Crystal	Space group	Case	Functional	ΔE vs. the undeformed cell [meV per atom]	Uniaxial stress (tension positive) [GPa]
ordered W0.875Mo0.125	P-4m2	+1.6% [001] uniaxial strain, lateral dimensions fixed	PET-OMAD-S (machine-learned potential)	6.552	8.045